[r²SCAN] trigonal Li₃Ag₂F₄ (P-3m1): G-modulus = 34 GPa, modulus of elasticity in tension = 90 GPa
[r²SCAN] AgCl (P63/mmc): G-modulus = 6 GPa, modulus of elasticity in tension = 17 GPa; vs expt.: AgCl (Fm-3m): shear modulus = 7.1 GPa; AgCl (face centered cubic, Fm-3m): Young's modulus = 19.98 GPa
[r²SCAN] trigonal BeSi₂C₂ (P3m1): G-modulus = 111 GPa, modulus of elasticity in tension = 275 GPa
[r²SCAN] rhombohedral ZnSc₈Hf₇N₁₆ (R-3m): G-modulus = 174 GPa, modulus of elasticity in tension = 420 GPa
[r²SCAN] gamma′-TiNi₃: G-modulus = 107 GPa, modulus of elasticity in tension = 276 GPa
[r²SCAN] orthorhombic KBa₅Hf₅NbO₁₈ (Pmmm): G-modulus = 106 GPa, modulus of elasticity in tension = 264 GPa
[r2SCAN+U] gaudefroyite (Ca₄Mn₃O₃(BO₃)₃(CO₃)): G-modulus = 64 GPa, modulus of elasticity in tension = 161 GPa
[r2SCAN+rVV10] cubic AcSb (Fm-3m): G-modulus = 33 GPa, modulus of elasticity in tension = 82 GPa
[r²SCAN] tetragonal ZrTiRu₂Te₂ (P-4m2): G-modulus = 63 GPa, modulus of elasticity in tension = 165 GPa
[r2SCAN+rVV10] tetragonal SrTe₃O₈ (P4₂/m): G-modulus = 35 GPa, modulus of elasticity in tension = 95 GPa
[r²SCAN] luzonite-type In₀.₂₅Ga₀.₇₅As: G-modulus = 41 GPa, modulus of elasticity in tension = 102 GPa
[GGA-PBEsol] tetragonal MgPt₂Be₂ (P4₂/mnm): G-modulus = 79 GPa, modulus of elasticity in tension = 204 GPa
[r2SCAN+U] hexagonal LaTiRuO₆ (P6₃22): G-modulus = 48 GPa, modulus of elasticity in tension = 130 GPa
[r²SCAN] trigonal NaZnGa₃As₂Se₂ (P3m1): G-modulus = 30 GPa, modulus of elasticity in tension = 76 GPa
[r²SCAN] trigonal Na₂LiMgB₆C₆ (P312): G-modulus = 85 GPa, modulus of elasticity in tension = 212 GPa
[r²SCAN] AgCdAlTe3 (C2221): G-modulus = 16 GPa, modulus of elasticity in tension = 43 GPa
[r2SCAN+U] monoclinic LaVO₄ (P2₁/c): G-modulus = 42 GPa, modulus of elasticity in tension = 112 GPa
[r2SCAN+rVV10] trigonal InTe₂ (P-3m1): G-modulus = 15 GPa, modulus of elasticity in tension = 40 GPa
[r²SCAN] monoclinic Ba₃LaO₄ (C2/m): G-modulus = 43 GPa, modulus of elasticity in tension = 110 GPa
[r2SCAN+rVV10] CsSn2Cl6 (Fm-3m): G-modulus = 15 GPa, modulus of elasticity in tension = 40 GPa
[r2SCAN+rVV10] monoclinic Na₃TaO₄ (P2/c): G-modulus = 55 GPa, modulus of elasticity in tension = 136 GPa
[r2SCAN+rVV10] tetragonal Nb₅AlSb₂ (I4/mcm): G-modulus = 97 GPa, modulus of elasticity in tension = 246 GPa
[r2SCAN+rVV10] PdSnTe (P213): G-modulus = 36 GPa, modulus of elasticity in tension = 95 GPa
[r2SCAN+U] orthorhombic CuGeO₃: G-modulus = 30 GPa, modulus of elasticity in tension = 76 GPa